compound	symmetry	case	method	remark	result
h-BN	P63/mmc	Be_{B}-H_{i} pair	PBE0	-	ε(0/-2) − Ev 4.60 eV
tetragonal TbBi2O4Br	P4/mmm	Pb_{Bi} center	HSE06 hybrid DFT	4f levels left out	ε(+1/0) − Ev 0.30 eV; Ec − ε(+1/0) 1.97 eV; ε(0/-1) − Ev 0.50 eV; Ec − ε(0/-1) 1.77 eV
Zn2SeS	P3m1	interstitial H	DD-RSH-CAM	-	ε(+1/-1) − Ev 2.17 eV; Ec − ε(+1/-1) 1.11 eV
trigonal InSiSe3	P-31m	Vac_{In} center	r²SCAN+rVV10 with HSE06 band edges	further charges may be stable	ε(-2/-3) − Ev 1.33 eV; Ec − ε(-2/-3) 0.31 eV
tetragonal BeZnSi2As4	I-4	Si_{Be} center	r²SCAN with HSE06 band edges	further charges may be stable	ε(+2/+1) − Ev 1.12 eV; Ec − ε(+2/+1) 0.64 eV; ε(+1/0) − Ev 1.42 eV; Ec − ε(+1/0) 0.34 eV
clinopyroxene CaZnGe2O6	C2/c	O vacancy, site 8f at 0.14 0.26 0.66	DD-RSH-CAM	further charges may be stable	ε(+2/0) − Ev 4.02 eV; Ec − ε(+2/0) 2.33 eV
orthorhombic BaGa2Se4	Cccm	Vac_{Se} center, crystallographic site 8l, atomic coordinates 0.24, 0.91, 0	DD-RSH-CAM	-	ε(-1/-2) − Ev 3.29 eV; Ec − ε(-1/-2) 0.16 eV
M-YTaO4	-	Vac_{O} center, on the 8f position with (x, y, z) = (0.24, 0.47, 0.21)	HSE06 hybrid DFT	-	ε(+2/+1) − Ev 3.52 eV; Ec − ε(+2/+1) 2.20 eV; ε(+1/0) − Ev 3.86 eV; Ec − ε(+1/0) 1.86 eV; ε(0/-1) − Ev 5.19 eV; Ec − ε(0/-1) 0.52 eV